DFT results

Within r²SCAN, Ga3Al2N3SbAs [Cm] (remark: doubtful: the cell and its end members may not have kept one structure) is found to have an energy relative to the composition-weighted average of Ga3Al2N3As2 and Ga3Al2N3Sb2 in their Cm forms of 66.76 meV/atom.